{"compound": "monoclinic HfO2", "space_group": "P21/c", "system": "S on O's site next to Y on Hf's site, charge 0, spin 1/2, on the O site with 3 Hf at a mean 2.08 Å, about C1 symmetry, nucleus: O with 3 Hf at 2.08 to 2.15 Å, 2.56 Å from the atom with the most spin", "method": "hybrid DFT (HSE06)", "remark": "this charge is never the stable one", "principal ¹⁷O hyperfine value (smallest in size) [MHz]": -2.44, "principal ¹⁷O hyperfine value (middle in size) [MHz]": -2.67, "principal ¹⁷O hyperfine value (largest in size) [MHz]": -19.0, "core-polarization part of the isotropic ¹⁷O hyperfine coupling [MHz]": 4.31}
{"compound": "ZrSiO4", "space_group": "I41/amd", "system": "vacancy of O next to interstitial H, charge -2, spin 1/2, about C1 symmetry, nucleus: O with 1 Si at 1.62 Å and 2 Zr at 2.10 to 2.29 Å, 2.29 Å from the atom with the most spin", "method": "hybrid DFT (HSE06)", "principal ¹⁷O hyperfine value (smallest in size) [MHz]": -0.32, "principal ¹⁷O hyperfine value (middle in size) [MHz]": -0.70, "principal ¹⁷O hyperfine value (largest in size) [MHz]": -10.5, "core-polarization part of the isotropic ¹⁷O hyperfine coupling [MHz]": 2.12}
{"compound": "alpha-Al2O3", "system": "substitutional chromium impurity at the aluminum site (Cr_{Al}), charge -2, spin 5/2, about C3 symmetry, nucleus: O with 4 Al at 1.84 to 1.99 Å, 3.14 Å from the atom with the most spin, mean of 3 alike", "method": "hybrid DFT (HSE06)", "principal ¹⁷O hyperfine value (smallest in size) [MHz]": -0.74, "principal ¹⁷O hyperfine value (middle in size) [MHz]": -0.80, "principal ¹⁷O hyperfine value (largest in size) [MHz]": -2.08, "core-polarization part of the isotropic ¹⁷O hyperfine coupling [MHz]": 0.10}
{"compound": "monoclinic Ga2O3", "system": "sulfur–vacancy defect pair (S_{O}–V_{O}), charge +1, spin 1/2, on the O site with 3 Ga at a mean 1.91 Å and the O site with 3 Ga at a mean 1.91 Å, about C1 symmetry, nucleus: O with 4 Ga at 1.92 to 2.08 Å, 4.23 Å from the atom with the most spin", "method": "hybrid DFT (HSE06)", "remark": "this charge is never the stable one", "principal ¹⁷O hyperfine value (smallest in size) [MHz]": -26.3, "principal ¹⁷O hyperfine value (middle in size) [MHz]": -26.8, "principal ¹⁷O hyperfine value (largest in size) [MHz]": -36.2, "core-polarization part of the isotropic ¹⁷O hyperfine coupling [MHz]": 1.89}
{"compound": "quartz-type GeO2", "system": "nitrogen–yttrium defect pair (N_{O}–Y_{Ge}), charge +1, spin 1/2, about C1 symmetry, nucleus: O with 1 Ge at 1.70 Å and 1 Y at 2.05 Å, 3.3 Å from the atom with the most spin", "method": "hybrid DFT (HSE06)", "remark": "a lower, rearranged state exists", "principal ¹⁷O hyperfine value (smallest in size) [MHz]": 0.68, "principal ¹⁷O hyperfine value (middle in size) [MHz]": 0.84, "principal ¹⁷O hyperfine value (largest in size) [MHz]": -4.05, "core-polarization part of the isotropic ¹⁷O hyperfine coupling [MHz]": 1.25}
{"compound": "monoclinic ZrO2", "space_group": "No. 14", "system": "carbon–titanium defect pair (C_{O}–Ti_{Zr}), charge +1, spin 1/2, on the O site with 3 Zr at a mean 2.09 Å, about C1 symmetry, nucleus: O with 2 Zr at 2.01 to 2.03 Å and 1 Ti at 2.28 Å, 2.61 Å from the atom with the most spin", "method": "hybrid DFT (HSE06)", "remark": "this charge is never the stable one", "principal ¹⁷O hyperfine value (smallest in size) [MHz]": -4.87, "principal ¹⁷O hyperfine value (middle in size) [MHz]": -5.36, "principal ¹⁷O hyperfine value (largest in size) [MHz]": -19.7, "core-polarization part of the isotropic ¹⁷O hyperfine coupling [MHz]": 3.63}